DFT results

At the DFT-r2SCAN level, C substituting for P in IrPTe in P2_1/c (1/8 substitution) shows a lattice constant a of 6.267 Å, a lattice constant b of 6.036 Å, a lattice constant c of 6.208 Å, a mean distance from the doped site to its 4 nearest neighbours of 2.278 Å and a change in volume per atom of -2.081 %.
According to r2SCAN+SOC, La6Sc3CoPt5 in C2/m (long dopant–dopant distance) (remark: doubtful: it includes the strain energy of another functional's geometry) has an interaction energy of the pair (negative for attraction) of -0.006 eV.
At the DFT-r2SCAN level, CaMnF6 in C2/m shows a volume of 15 Å³/atom.
At the HISS level, the (11-20) surface plane of PdAuBi6 in R-3 (7.0-Å-thick slab) (remark: doubtful) shows a work function of 4.3 eV.
According to DFT-HSE06, the (010) surface of GaAlN2 in Pna21 (15.7 Å film) has an electron affinity of 2.7 eV.
At the HISS level, the (11-20) surface plane of InGa3BP5 in R3m (5.7-Å-thick slab) (remark: doubtful: the cells may differ in a second way, such as a distortion that only some of them made, so their differences needn't come from the stated change) shows a theoretical band gap of 0.9 eV.
At the DFT-r2SCAN level, the (001) surface of Pd2Ni2Zn3 in R-3m (12.0 Å film) shows a work function of 4.6 eV.
At the DFT-HSE06 level, MgV4S8 in F-43m shows a theoretical band gap of 1.5 eV.
At the DFT-PBEsol level, Sc6AlGaO2 in Fmmm shows a volume of 17 Å³/atom.
According to DFT-r2SCAN, Mn substituting for Ta (next to 6 Ir, 5 Si and 4 Ta) in ZrTa3Ir4Si4 in Pm (1/6 substitution) has a lattice constant a of 6.410 Å, a lattice constant b of 3.840 Å, a lattice constant c of 7.290 Å, a mean distance from the doped site to its 15 nearest neighbours of 2.953 Å and a change in volume per atom of -0.187 %.
According to DFT-PBEsol, Sn substituting for Al in La3Al2O7 in I4/mmm (1/8 substitution) has a density of states within about 0.4 eV of the Fermi level of 0.169 states/eV per atom.
At the DFT-PBEsol level, the (110) surface of Mn2PtPd in Pmmm (8.9 Å film) (remark: not the ground state; doubtful: differences from other cells or methods may come from unequal k-meshes, smearings or other settings) shows a largest spin moment on one atom of 3.912 μB.
At the r2SCAN+D3(BJ) level, As3PTe6 in Cm shows a shear modulus (Hill average) of 20.27 GPa, a Young's modulus (Hill average) of 49.20 GPa, a highest zone-centre vibration of the computed cell of 256.6 cm⁻¹, an energy of mixing from As2Te3 and P2Te3 in the R-3m structure of 0.172 meV/atom and a Poisson's ratio (Hill average) of 0.214.
At the PET-OMat-S (machine-learned potential) level, RbLiBr2 in P4/nmm (remark: without LO-TO splitting) shows a top optical phonon of 342 cm-1.
At the DFT-PBEsol level, Mn substituting for Sn (site 1 of 2) in SnGe in P-4m2 (1/16 substitution) shows a density of states within about 0.4 eV of the Fermi level of 0.203 states/eV per atom, a spin polarisation near the Fermi level of 9.03 %, a net spin moment of the cell of 3.88 μB and a largest spin moment on one atom of 3.531 μB.
According to DFT-PBEsol, the (10-10) surface plane of SmOs2 in P6_3/mmc (13.7-Å-thick slab) has a net moment of 1.8 μB/atom.